Computed values

Within r²SCAN+rVV10, WZ Al0.67Sc0.33N(0001) between (0001)-oriented ruthenium plates with no voltage across them (8 cation planes thick, ordered alloy with zigzag chains of the rarer cation, hcp Ru strained to fit the film, abrupt single-domain model, with 1 N added for each outermost cation at its top interface, polarized toward the top interface) (remark: not checked against measurements) is found to have a normal component of the zero-field polarization for the geometry of the film's central layers, measured from the centrosymmetric layered hexagonal structure of 109.5 μC/cm2, an electric displacement at the centre of the film of 110.8 μC/cm2, a mid-film ε⊥ (vs. bulk clamped to the film's in-plane lattice) of 0.5 % and a mean out-of-plane polar shift between the cation and anion sublattices in the bulk of 0.50 Å.